Calculated properties

## aqueous Si(NH2)3-N(CH3)SiH3 + HF + H3O⁺ reaction (Si–N cleavage, SiCN cluster model), reactants plus 3 explicit H2O, preformed etchant complex conc. 1 M, associative mechanism
LC-ωPBE-D3(BJ)/SMD//B3LYP-D4 results
remark: this method missed its lab check
Gibbs energy change from the isolated reactants to the fourth transition state (silicon–fluorine bond formation) at 25 °C: -82.3 kJ mol⁻¹
Gibbs free energy of the fourth intermediate (adduct) relative to the separated reactants at 25 °C: -156.2 kJ mol⁻¹
ΔG_rel(TS6) vs. separated reactants, H transfer, 25 °C: -124.5 kJ mol⁻¹
ΔG(isolated reactants → adduct IM6) at 25 °C: -132.6 kJ mol⁻¹
ΔG_rel(TS7) vs. separated reactants, Si-N dissociation, 25 °C: -110.7 kJ mol⁻¹

## wet-etch step in which the Ge-O bond of the SiGe oxide model GeF3-OSiH3 is acid-hydrolyzed with aqueous H3O⁺, 1 M etchant, 3 more waters treated explicitly, associative channel
ωB97M-V/SMD//B3LYP-D4 results
remark: this method missed its lab check; in ωB97M-V/SMD it lies below a neighboring minimum, so is no barrier from that side
Gibbs free energy of the fourth transition state (H transfer) relative to the separated reactants at 25 °C: -4.2 kJ mol⁻¹

## reaction of H2SO4 with Zr(OH)3–OZr(OH)3 (model compound for ZrO2) that cleaves the Zr–O linkage in aqueous solution, reactants plus 3 explicit H2O, preformed etchant complex conc. 1 M, incoming group attaches to the metal first
PBE0-D3(BJ)/SMD//B3LYP-D4 results
remark: this method missed its lab check; includes the metal's uptake of water; the metal may hold too few waters; forms with a further bridge, which can be much lower, were left out
ΔG_TS4 relative to the sum of the isolated reactants (Zr-O scission, T = 25 °C): -85.1 kJ mol⁻¹

## the aqueous cleavage of the Si-Si bond of Si(OSiH3)2(SiH3)-SiH3 (a cluster model of silicon under its native oxide) by F⁻, 3 further explicit waters, etchant at 1 mol/L, associative path
PBE0-D3(BJ)/SMD//B3LYP-D4 results
remark: this method missed its lab check; in ωB97M-V/SMD it lies below a neighboring minimum, so is no barrier from that side
Gibbs free energy of the fourth transition state (H transfer) relative to the separated reactants at 25 °C: 62.4 kJ mol⁻¹

## Si-O bond breaking by acid hydrolysis (H3O⁺, aqueous) in the SiF3-OSiH3 cluster model of SiO2, 1 M etchant, 6 more waters treated explicitly, associative channel
ωB97M-V/C-PCM//B3LYP-D4 results
remark: this method missed its lab check; no saddle was found, so a constrained structure stands in for it; probably too high, as the hydronium must stay beside the bond
ΔG_TS4 relative to the sum of the isolated reactants (Si-O scission, T = 25 °C): 55.8 kJ mol⁻¹

## the aqueous cleavage of the Si-O bond of SiF3-OAl(OH)2(H2O) (a cluster model of a silicate of Al) by water (helped by H3PO4), 3 further explicit waters, etchant at 1 mol/L, associative path
ωB97M-V/SMD//B3LYP-D4 results
remark: this method missed its lab check; includes the metal's uptake of water; the metal may hold too few waters; forms with a further bridge, which can be much lower, were left out
ΔG_TS4 relative to the sum of the isolated reactants (Si-O scission, T = 25 °C): 9.1 kJ mol⁻¹
Gibbs free energy change from the separated reactants to the product complex at 25 °C: -34.8 kJ mol⁻¹

## aqueous cleavage of the Si-N bond of Si(NH2)3-N(SiH3)2 (a cluster model of silicon nitride) by H2O2 with its O-O bond intact, 1 M etchant, 3 more waters treated explicitly, associative channel
ωB97M-V/C-PCM//B3LYP-D4 results
remark: this method missed its lab check; no saddle was found, so a constrained structure stands in for it
ΔG_TS4 relative to the sum of the isolated reactants (Si-N scission, T = 25 °C): 69.3 kJ mol⁻¹

## the aqueous cleavage of the B-N bond of B(NH2)2-NHB(NH2)2 (a cluster model of boron nitride) by acid hydrolysis with H3O⁺, 3 further explicit waters, etchant at 1 mol/L, associative path
PBE0-D3(BJ)/SMD//B3LYP-D4 results
remark: this method missed its lab check; in ωB97M-V/SMD it lies below a neighboring minimum, so is no barrier from that side
Gibbs free energy of the fourth transition state (H transfer) relative to the separated reactants at 25 °C: -36.2 kJ mol⁻¹
G_rel (TS5, H transfer, 25 °C, zero at separated reactants): -38.7 kJ mol⁻¹

## H3PO4-assisted hydrolysis of the Si-O bond of SiF3-OH in aqueous solution, 1 M etchant, 3 more waters treated explicitly, associative channel
ωB97M-V/SMD//B3LYP-D4 results
remark: this method missed its lab check
ΔG_TS4 relative to the sum of the isolated reactants (Si-O scission, T = 25 °C): 27.5 kJ mol⁻¹
Gibbs free energy change from the separated reactants to the product complex at 25 °C: 10.0 kJ mol⁻¹

## the aqueous oxidation of the Al-As bond of AlCl2(H2O)-AsH2 (a cluster model of AlAs) by H2O2, 3 further explicit waters, etchant at 1 mol/L, multistep oxidation
ωB97M-V/C-PCM//B3LYP-D4 results
remark: this method missed its lab check; probably too high, as this functional overestimates saddles with a long O-O bond; includes the metal's uptake of water; the metal may hold too few waters
Gibbs energy of the fourth transition state relative to the separated reactants (As-O forms, Al-As breaks and O-O breaks, 25 °C): 22.3 kJ/mol

## acidic hydrolytic cleavage of the Ge-O bond joining GeF3 and OSi(OH)3 by H3O⁺ in aqueous solution, as a cluster model of germanium silicate, 1 M etchant, 3 more waters treated explicitly, associative channel
LC-ωPBE-D3(BJ)/SMD//B3LYP-D4 results
remark: this method missed its lab check
free energy of transition state TS4 relative to the separated reactants, Ge-O cleavage and transfer of 2 H, 25 °C: 29.4 kJ mol⁻¹
Gibbs free energy change from the separated reactants to the product complex at 25 °C: 0.0 kJ mol⁻¹

## aqueous Ti-O scission with H2O2 as the etching species (no O-O cleavage, Ti(OH)3-OTi(OH)3 cluster for TiO2), 3 additional explicit H₂O, etchant at 1 mol L⁻¹, path starting with binding of the new group at the metal center
ωB97M-V/C-PCM//B3LYP-D4 results
remark: this method missed its lab check; includes the metal's uptake of water; the metal may hold too few waters; forms with a further bridge, which can be much lower, were left out
ΔG_TS4 relative to the sum of the isolated reactants (Ti-O scission, T = 25 °C): 7.7 kJ mol⁻¹

## neutral aqueous hydrolysis of Si(NH2)3–N(CH3)SiH3 (a cluster mimicking SiCN) at the Si–N bond, associative route in pure H₂O, 3 explicit waters in addition to the reactants
ωB97M-V/C-PCM//B3LYP-D4 results
remark: this method missed its lab check; in ωB97M-V/SMD it lies below a neighboring minimum, so is no barrier from that side
Gibbs free energy of the fourth transition state (H transfer) relative to the separated reactants at 25 °C: 42.0 kJ mol⁻¹

## tin silicate model compound SiF3-OSn(OH)3 undergoing Si–O cleavage by OH⁻ in aqueous medium, 1 M etchant, 3 more waters treated explicitly, associative channel
ωB97M-V/C-PCM//B3LYP-D4 results
remark: this method missed its lab check; in ωB97M-V/SMD it lies below a neighboring minimum, so is no barrier from that side; includes the metal's uptake of water; the metal may hold too few waters; forms with a further bridge, which can be much lower, were left out
Gibbs free energy of the fourth transition state (H transfer) relative to the separated reactants at 25 °C: -124.6 kJ mol⁻¹

## oxalic-acid-induced rupture of the Ge-O linkage in the Ge(OH)3-OGe(OH)3 cluster (a model of GeO2) in aqueous solution, 1 M etchant, 3 more waters treated explicitly, associative channel
ωB97M-V/SMD//B3LYP-D4 results
remark: this method missed its lab check
Gibbs free energy of the fourth transition state (H transfer) relative to the separated reactants at 25 °C: 13.1 kJ mol⁻¹
Gibbs free energy of the fourth intermediate (adduct) relative to the separated reactants at 25 °C: 7.7 kJ mol⁻¹
G_rel of the fifth TS (2 H transfers) at 25 °C, referenced to the free reactants: 26.2 kJ mol⁻¹
G_rel of the 5th intermediate (adduct, T = 25 °C, referenced to separated reactants): 17.7 kJ mol⁻¹
Gibbs free energy change from the separated reactants to the product complex at 25 °C: 7.7 kJ mol⁻¹

## cleavage of the Si–N bond by aqueous HF2⁻ in the SiF3-NHSi(CH3)3 cluster model of SiCN, 1 M etchant, 3 more waters treated explicitly, associative channel
r²SCAN-D4/SMD//B3LYP-D4 results
remark: this method missed its lab check
relative Gibbs free energy of transition state 4 at 25 °C (Si–N bond cleavage and H transfer, separated reactants = 0): -19.3 kJ mol⁻¹
Gibbs free energy change from the separated reactants to the product complex at 25 °C: -89.3 kJ mol⁻¹